Computed values

We ran r²SCAN on Fe3NiSi (P213, No. 198) and found that its shear modulus is 84 GPa and its elastic modulus is 219 GPa.